Calculated properties

At the DFT-PBEsol level, Co5Pd (P-3m1) shows a magnetic moment per atom of 1.45 μB per atom.

According to DFT-PBEsol, GaO3Si (P-31m) has a θ_D^el of 618.5 K.

At the PET-OMat-S (machine-learned potential) level, Cl4PbRb2 (C2/m) (remark: doubtful: it relaxed to a cell whose proportions differ from the given one's by over 8%) shows an atomic volume of 35.3 Å^3/atom.

According to SevenNet-l3i5 (machine-learned potential), Mg3Te7Zn4 (Cm) has a VRH shear modulus G of 16.38 GPa, a polycrystalline Young's modulus (Hill) of 43.18 GPa, a Poisson's ratio (Voigt–Reuss–Hill average) of 0.318, a v_L (polycrystal) of 3.657 km s⁻¹, a shear sound speed (polycrystalline) of 1.889 km s⁻¹ and a θ_D^el of 198.9 K.